Computed values

the reaction CH₃C* + O* → CH₂C* + OH* on the Mo(321) surface was studied in rev-vdW-DF2 (remark: not checked against measurements), where its reaction energy (each species adsorbed separately) equals 0.21 eV.
The reaction [C6H17N2Si]* + Ru(dmbd)(CO)3 → [C6H17N2Si]Ru(dmbd)(CO)2* + CO (Ru(dmbd)(CO)3 = tricarbonyl(2,3-dimethylbutadiene)ruthenium) at a full inhibitor layer of bis(dimethylamino)dimethylsilane (bound by SiMe2(NMe2)2 → SiC6H17N2* + ½ H2; 1.9 per nm²) on pristine Ru(0001) (1.57 nm² cell) was studied in r2SCAN+rVV10 (remark: not checked against measurements), where its reaction energy (from the separated reactants to the adsorbed products) equals 0.72 eV and its reaction energy (from the separated reactants to the separated products) equals 0.93 eV.
The reaction O-H* + Hf(NEtMe)4 → O-Hf(NEtMe)3* + HNEtMe (Hf(NEtMe)4 = tetrakis(ethylmethylamido)hafnium) at a full inhibitor layer of (dimethylamino)trimethylsilane (bound by SiMe3(NMe2) + H* → SiC3H9* + C2H7N; 2.8 per nm²) on amorphous SiO₂ with 4.1 OH/nm² (1.45 nm² cell) was studied in optB88-vdW//r2SCAN+rVV10 (remark: not checked against measurements; one patch of a glass that a learned potential made; the slab has a lower form), where its reaction energy (from the separated reactants to the adsorbed products) equals 0.46 eV.